r²SCAN gives Ag1 Ir1 Ti4 [P4/mmm] a 11 component of the elastic stiffness tensor in Voigt notation of 274 GPa, a 12 component of the elastic stiffness tensor in Voigt notation of 80.1 GPa, a 13 component of the elastic stiffness tensor in Voigt notation of 118 GPa, a 33 component of the elastic stiffness tensor in Voigt notation of 173 GPa, a 44 component of the elastic stiffness tensor in Voigt notation of 93.9 GPa and a 66 component of the elastic stiffness tensor in Voigt notation of 67.6 GPa.

r2SCAN+rVV10 gives Ca2Sb2S5 [P21/c] a 44 component of the elastic stiffness tensor in Voigt notation of 15.4 GPa, a 55 component of the elastic stiffness tensor in Voigt notation of 22.7 GPa, a 66 component of the elastic stiffness tensor in Voigt notation of 16.1 GPa, a 15 component of the elastic stiffness tensor in Voigt notation of 1.3 GPa, a 25 component of the elastic stiffness tensor in Voigt notation of -1.3 GPa and a 35 component of the elastic stiffness tensor in Voigt notation of -9.7 GPa.

r²SCAN gives ScPt2Sn [Cmcm] a 44 component of the elastic stiffness tensor in Voigt notation of 73.4 GPa, a 55 component of the elastic stiffness tensor in Voigt notation of 49.5 GPa and a 66 component of the elastic stiffness tensor in Voigt notation of 51.6 GPa.

r2SCAN+U gives Ca1 Co1 F6 Li1 [C2/c] (remark: elastically unstable) a 46 component of the elastic stiffness tensor in Voigt notation of -21.8 GPa.

r²SCAN gives Al1 Mg2 N4 Ta1 [Pmn21] a 11 component of the elastic stiffness tensor in Voigt notation of 285 GPa, a 12 component of the elastic stiffness tensor in Voigt notation of 111 GPa, a 13 component of the elastic stiffness tensor in Voigt notation of 105 GPa, a 22 component of the elastic stiffness tensor in Voigt notation of 266 GPa, a 23 component of the elastic stiffness tensor in Voigt notation of 109 GPa and a 33 component of the elastic stiffness tensor in Voigt notation of 187 GPa.

r2SCAN+U predicts that MgFe2SnO6 [R3] has a 15 component of the elastic stiffness tensor in Voigt notation of -1.7 GPa.

r²SCAN gives As2 Co1 Rh1 Sr1 [I-4m2] a 11 component of the elastic stiffness tensor in Voigt notation of 151 GPa, a 12 component of the elastic stiffness tensor in Voigt notation of 36.4 GPa, a 13 component of the elastic stiffness tensor in Voigt notation of 54.6 GPa, a 33 component of the elastic stiffness tensor in Voigt notation of 83.5 GPa, a 44 component of the elastic stiffness tensor in Voigt notation of 31.3 GPa and a 66 component of the elastic stiffness tensor in Voigt notation of 40.1 GPa.

r2SCAN+rVV10 predicts that C2H13B11KNO [C2/m] has a 46 component of the elastic stiffness tensor in Voigt notation of -1.7 GPa.

r²SCAN predicts that Ce1 K2 O8 P2 [I41/amd] has a 11 component of the elastic stiffness tensor in Voigt notation of 145 GPa, a 12 component of the elastic stiffness tensor in Voigt notation of 47.3 GPa, a 13 component of the elastic stiffness tensor in Voigt notation of 48.4 GPa, a 33 component of the elastic stiffness tensor in Voigt notation of 99.6 GPa, a 44 component of the elastic stiffness tensor in Voigt notation of 13.4 GPa and a 66 component of the elastic stiffness tensor in Voigt notation of 19.7 GPa.

r²SCAN gives Mo1 Ta2 Ti1 [Immm] a 44 component of the elastic stiffness tensor in Voigt notation of 78.7 GPa, a 55 component of the elastic stiffness tensor in Voigt notation of 87.8 GPa and a 66 component of the elastic stiffness tensor in Voigt notation of 51.4 GPa.

r²SCAN predicts that Au1 Ir1 La2 Mg4 [Amm2] has a 44 component of the elastic stiffness tensor in Voigt notation of 17.8 GPa, a 55 component of the elastic stiffness tensor in Voigt notation of 32.6 GPa and a 66 component of the elastic stiffness tensor in Voigt notation of 49.2 GPa.

r2SCAN+rVV10 gives B2 Ba3 Se6 [C2/m] a 46 component of the elastic stiffness tensor in Voigt notation of -4.5 GPa.

r²SCAN gives B2 Lu1 Os1 [Pnma] a 44 component of the elastic stiffness tensor in Voigt notation of 183 GPa, a 55 component of the elastic stiffness tensor in Voigt notation of 165 GPa and a 66 component of the elastic stiffness tensor in Voigt notation of 104 GPa.

r²SCAN predicts that Co3 Fe2 [C2/m] has a 46 component of the elastic stiffness tensor in Voigt notation of 41.7 GPa.

r²SCAN predicts that Se1 Zr1 [Pnma] has a 44 component of the elastic stiffness tensor in Voigt notation of 56.9 GPa, a 55 component of the elastic stiffness tensor in Voigt notation of 88.8 GPa and a 66 component of the elastic stiffness tensor in Voigt notation of 107 GPa.

r²SCAN predicts that Dy2MgGe2 [P4/mbm] has a 11 component of the elastic stiffness tensor in Voigt notation of 137 GPa, a 12 component of the elastic stiffness tensor in Voigt notation of 44.6 GPa, a 13 component of the elastic stiffness tensor in Voigt notation of 52.5 GPa, a 33 component of the elastic stiffness tensor in Voigt notation of 146 GPa, a 44 component of the elastic stiffness tensor in Voigt notation of 81.3 GPa and a 66 component of the elastic stiffness tensor in Voigt notation of 71.5 GPa.

r²SCAN gives Zr5Al3 [I4/mcm] a 11 component of the elastic stiffness tensor in Voigt notation of 210 GPa, a 12 component of the elastic stiffness tensor in Voigt notation of 59.4 GPa, a 13 component of the elastic stiffness tensor in Voigt notation of 61.6 GPa, a 33 component of the elastic stiffness tensor in Voigt notation of 182 GPa, a 44 component of the elastic stiffness tensor in Voigt notation of 41.6 GPa and a 66 component of the elastic stiffness tensor in Voigt notation of 75.5 GPa.

r2SCAN+rVV10 predicts that In1 S3 Sc1 [P21/m] has a 44 component of the elastic stiffness tensor in Voigt notation of 16.8 GPa, a 55 component of the elastic stiffness tensor in Voigt notation of 5.9 GPa, a 66 component of the elastic stiffness tensor in Voigt notation of 17.9 GPa, a 15 component of the elastic stiffness tensor in Voigt notation of 8.7 GPa, a 25 component of the elastic stiffness tensor in Voigt notation of 7.1 GPa and a 35 component of the elastic stiffness tensor in Voigt notation of 2.5 GPa.

r2SCAN+rVV10 gives As1 Ba2 Ca2 O1 Sb1 [I4mm] a 11 component of the elastic stiffness tensor in Voigt notation of 95.3 GPa, a 12 component of the elastic stiffness tensor in Voigt notation of 34.4 GPa, a 13 component of the elastic stiffness tensor in Voigt notation of 22.7 GPa, a 33 component of the elastic stiffness tensor in Voigt notation of 82.3 GPa, a 44 component of the elastic stiffness tensor in Voigt notation of 22.8 GPa and a 66 component of the elastic stiffness tensor in Voigt notation of 54.9 GPa.

r2SCAN+rVV10 gives Cd4TeSe3 [Pmm2] a 11 component of the elastic stiffness tensor in Voigt notation of 75.0 GPa, a 12 component of the elastic stiffness tensor in Voigt notation of 32.2 GPa, a 13 component of the elastic stiffness tensor in Voigt notation of 45.3 GPa, a 22 component of the elastic stiffness tensor in Voigt notation of 74.8 GPa, a 23 component of the elastic stiffness tensor in Voigt notation of 45.3 GPa and a 33 component of the elastic stiffness tensor in Voigt notation of 60.6 GPa.

r²SCAN predicts that Ba1 Ca2 Sr4 [C2/m] has a 46 component of the elastic stiffness tensor in Voigt notation of -2.4 GPa.

r²SCAN gives Ag1 C1 Ca3 [P-1] a 45 component of the elastic stiffness tensor in Voigt notation of -2.1 GPa, a 46 component of the elastic stiffness tensor in Voigt notation of -3.5 GPa and a 56 component of the elastic stiffness tensor in Voigt notation of -5.0 GPa.

r2SCAN+U predicts that Al1 Ba2 F11 V2 [P32] has a 11 component of the elastic stiffness tensor in Voigt notation of 109 GPa, a 12 component of the elastic stiffness tensor in Voigt notation of 49.2 GPa, a 13 component of the elastic stiffness tensor in Voigt notation of 45.0 GPa, a 33 component of the elastic stiffness tensor in Voigt notation of 56.9 GPa, a 44 component of the elastic stiffness tensor in Voigt notation of 24.0 GPa and a 14 component of the elastic stiffness tensor in Voigt notation of -4.6 GPa.

r2SCAN+U gives Fe1 O5 S1 [C2/c] a 46 component of the elastic stiffness tensor in Voigt notation of -3.2 GPa.

r2SCAN+rVV10 predicts that Ba4 Ge2 Se3 Te5 [P1] has a 44 component of the elastic stiffness tensor in Voigt notation of 19.5 GPa, a 55 component of the elastic stiffness tensor in Voigt notation of 17.3 GPa, a 66 component of the elastic stiffness tensor in Voigt notation of 9.7 GPa, a 14 component of the elastic stiffness tensor in Voigt notation of 0.8 GPa, a 15 component of the elastic stiffness tensor in Voigt notation of -1.1 GPa and a 16 component of the elastic stiffness tensor in Voigt notation of -1.5 GPa.

r²SCAN predicts that O6 Ru1 Sr3 [P1] has a 44 component of the elastic stiffness tensor in Voigt notation of 45.3 GPa, a 55 component of the elastic stiffness tensor in Voigt notation of 39.7 GPa, a 66 component of the elastic stiffness tensor in Voigt notation of 51.9 GPa, a 14 component of the elastic stiffness tensor in Voigt notation of 0.6 GPa, a 15 component of the elastic stiffness tensor in Voigt notation of -7.1 GPa and a 16 component of the elastic stiffness tensor in Voigt notation of 8.1 GPa.

r²SCAN predicts that Fe9 Nb2 Sc1 [R-3m] has a 11 component of the elastic stiffness tensor in Voigt notation of 293 GPa, a 12 component of the elastic stiffness tensor in Voigt notation of 96.9 GPa, a 13 component of the elastic stiffness tensor in Voigt notation of 89.7 GPa, a 33 component of the elastic stiffness tensor in Voigt notation of 291 GPa, a 44 component of the elastic stiffness tensor in Voigt notation of 80.0 GPa and a 14 component of the elastic stiffness tensor in Voigt notation of 11.2 GPa.

r2SCAN+rVV10 gives Y6NiBi2 [P-62m] a 11 component of the elastic stiffness tensor in Voigt notation of 109 GPa, a 12 component of the elastic stiffness tensor in Voigt notation of 40.6 GPa, a 13 component of the elastic stiffness tensor in Voigt notation of 41.2 GPa, a 33 component of the elastic stiffness tensor in Voigt notation of 97.0 GPa and a 44 component of the elastic stiffness tensor in Voigt notation of 45.3 GPa.

r2SCAN+U predicts that F4 K1 Mn1 [P21/c] has a 44 component of the elastic stiffness tensor in Voigt notation of 17.7 GPa, a 55 component of the elastic stiffness tensor in Voigt notation of 21.3 GPa, a 66 component of the elastic stiffness tensor in Voigt notation of 6.3 GPa, a 15 component of the elastic stiffness tensor in Voigt notation of 3.9 GPa, a 25 component of the elastic stiffness tensor in Voigt notation of 0.7 GPa and a 35 component of the elastic stiffness tensor in Voigt notation of -1.9 GPa.

r²SCAN gives Nd2Cu(SO4)2(TeO3)2 [P-1] a 45 component of the elastic stiffness tensor in Voigt notation of 7.3 GPa, a 46 component of the elastic stiffness tensor in Voigt notation of -4.5 GPa and a 56 component of the elastic stiffness tensor in Voigt notation of 3.9 GPa.

r²SCAN gives Al1 N2 S1 Ti4 [P-6m2] a 11 component of the elastic stiffness tensor in Voigt notation of 306 GPa, a 12 component of the elastic stiffness tensor in Voigt notation of 90.7 GPa, a 13 component of the elastic stiffness tensor in Voigt notation of 108 GPa, a 33 component of the elastic stiffness tensor in Voigt notation of 333 GPa and a 44 component of the elastic stiffness tensor in Voigt notation of 142 GPa.

r2SCAN+rVV10 gives Ag1 Ba1 Sc1 Te3 [Cmcm] a 11 component of the elastic stiffness tensor in Voigt notation of 82.6 GPa, a 12 component of the elastic stiffness tensor in Voigt notation of 32.5 GPa, a 13 component of the elastic stiffness tensor in Voigt notation of 22.7 GPa, a 22 component of the elastic stiffness tensor in Voigt notation of 61.9 GPa, a 23 component of the elastic stiffness tensor in Voigt notation of 25.5 GPa and a 33 component of the elastic stiffness tensor in Voigt notation of 84.7 GPa.